When spinel Si₃N₄ (+1% (001) biaxial strain, out-of-plane dimension fixed) is calculated with PET-OMat-S (machine-learned potential), the strain-induced change in total energy is 3.633 meV atom⁻¹ and the mean in-plane stress σ∥ (positive = tensile) is 6.676 GPa.

When Nb₂AsP (Imm2, No. 44) (ε_biax = -1% in the (001) plane) is calculated with PET-OMAD-S (machine-learned potential), the strain-induced change in total energy is 2.991 meV atom⁻¹ and the mean in-plane stress σ∥ (positive = tensile) is -2.917 GPa.

When WNiSrBaO₆ (F4̄3m, No. 216) (uniaxial strain ∥ [001]: +1.6%) is calculated with PET-OMat-S (machine-learned potential), the strain-induced change in total energy is 1.555 meV atom⁻¹ and the applied uniaxial stress (σ > 0 for tension) is 2.258 GPa.

We ran GFN1-xTB (tight binding) on wurtzite BP (ε_biax = -2% in the (0001) plane) and found that its strain-induced change in total energy is 13.44 meV atom⁻¹ and its mean in-plane stress σ∥ (positive = tensile) is -9.334 GPa.

We ran DFT-PBE on SiGe (Cm, No. 8) (ε_biax = -0.8% in the (001) plane) and found that its strain-induced change in total energy is 1.746 meV atom⁻¹ and its mean in-plane stress σ∥ (positive = tensile) is -1.535 GPa.

We ran MACE-MPA-0 (machine-learned potential) on SnCdCu₂O₄ (C2/m, No. 12) (ε_biax = +1.5% in the (001) plane) and found that its strain-induced change in total energy is 3.933 meV atom⁻¹ and its mean in-plane stress σ∥ (positive = tensile) is 2.835 GPa.

We ran rigid-ion Morse (force field) on ZrTi3O8 (Cmmm) (+3% shear strain between [100] and [010]) and found that its strain-induced change in total energy is 2.466 meV atom⁻¹ and its σ_shear is 2.389 GPa.

We ran DFT (LDA) on zeta′-SnAu₅ (ε_biax = -0.8% in the (101̄0) plane) (remark: doubtful) and found that its strain-induced change in total energy is 1.258 meV atom⁻¹.

When In₃GaZn₂O₈ (R3̄m, No. 166) (ε_biax = +1.2% in the (0001) plane) is calculated with PET-OMat-S (machine-learned potential), the strain-induced change in total energy is 2.871 meV atom⁻¹ and the mean in-plane stress σ∥ (positive = tensile) is 2.927 GPa.

When AlIn₂Sc₂N₅ (R3m, No. 160) (ε_biax = +2.4% in the (0001) plane) is calculated with DFT-PBEsol, the strain-induced change in total energy is 17.64 meV atom⁻¹ and the mean in-plane stress σ∥ (positive = tensile) is 10.23 GPa.

When In4S5Se (C2) (-0.5% uniaxial strain along [100]) is calculated with DFT (LDA), the strain-induced change in total energy is 0.131 meV atom⁻¹ and the applied uniaxial stress (σ > 0 for tension) is -0.384 GPa.

We ran MACE-MPA-0 (machine-learned potential) on LiNa₂SbO₄ (P6̄m2, No. 187) (ε_biax = +1% in the (0001) plane) and found that its strain-induced change in total energy is 1.338 meV atom⁻¹ and its mean in-plane stress σ∥ (positive = tensile) is 1.556 GPa.

We ran PET-OMAD-S (machine-learned potential) on ZrHf₃O₈ (I4̄2m, No. 121) (+2.4% (100) biaxial strain, out-of-plane dimension fixed) and found that its strain-induced change in total energy is 16.16 meV atom⁻¹ and its mean in-plane stress σ∥ (positive = tensile) is 9.243 GPa.

We ran DFT-PBEsol on In₂O₃ (C2/m, No. 12) (uniaxial strain ∥ [001]: -0.5%) and found that its strain-induced change in total energy is 0.219 meV atom⁻¹ and its applied uniaxial stress (σ > 0 for tension) is -0.616 GPa.

When Al₂InScAs₄ (P3m1, No. 156) (ε_biax = -1.5% in the (0001) plane) is calculated with PET-OMAD-S (machine-learned potential), the strain-induced change in total energy is 3.759 meV atom⁻¹ and the mean in-plane stress σ∥ (positive = tensile) is -1.622 GPa.

We ran DFT-PBEsol on wurtzite AlP (P63mc) (+2% uniaxial strain along [1-100]) and found that its strain-induced change in total energy is 3.094 meV atom⁻¹ and its applied uniaxial stress (σ > 0 for tension) is 2.398 GPa.

We ran DFT (LDA) on HgZnS2 (P3m1) (+3% biaxial strain in the (11-20) plane) and found that its strain-induced change in total energy is 13.31 meV atom⁻¹ and its mean in-plane stress σ∥ (positive = tensile) is 3.401 GPa.

We ran SevenNet-l3i5 (machine-learned potential) on WGeSi (Cm) (-4.5% uniaxial strain along [010], other dimensions held) and found that its strain-induced change in total energy is 29.62 meV atom⁻¹ and its applied uniaxial stress (σ > 0 for tension) is -15.19 GPa.

When TiTaSiGe (Pmmm) (-4.5% biaxial strain in the (001) plane) is calculated with DFT-PBEsol, the strain-induced change in total energy is 39.49 meV atom⁻¹ and the mean in-plane stress σ∥ (positive = tensile) is -8.748 GPa.

When Z-phase CrNbN (-1.5% (001) biaxial strain, out-of-plane dimension fixed) is calculated with PET-MAD-S 1.6 (machine-learned potential), the strain-induced change in total energy is 12.68 meV atom⁻¹ and the mean in-plane stress σ∥ (positive = tensile) is -12.53 GPa.

When KLaTe2 (R-3m) (-3% uniaxial strain along [1-100]) is calculated with MACE-MPA-0 (machine-learned potential), the strain-induced change in total energy is 4.493 meV atom⁻¹ and the applied uniaxial stress (σ > 0 for tension) is -1.136 GPa.

We ran DFT-PBE on Zr₂BaPbO₆ (P4/mmm, No. 123) (uniaxial strain ∥ [100]: -1%) and found that its strain-induced change in total energy is 1.172 meV atom⁻¹ and its applied uniaxial stress (σ > 0 for tension) is -2.574 GPa.

When ReMo₂WS₈ (Pmm2, No. 25) (uniaxial strain ∥ [001]: +1.5%) is calculated with PBE+D3(BJ), the strain-induced change in total energy is 2.155 meV atom⁻¹ and the applied uniaxial stress (σ > 0 for tension) is 2.676 GPa.

When RuSrO₃ (C2/m, No. 12) (ε_biax = -2% in the (100) plane) is calculated with MACE-MPA-0 (machine-learned potential), the strain-induced change in total energy is 2.441 meV atom⁻¹ and the mean in-plane stress σ∥ (positive = tensile) is -1.688 GPa.